Calculated properties

SrSnB2S6 [R-3] was studied in r2SCAN, where its wavenumber of the most intense infrared band equals 834 cm-1, its maximum IR mode intensity equals 3780 km/mol, its combined IR intensity of all vibrational modes equals 5601 km/mol and its ωLO,max equals 873 cm-1.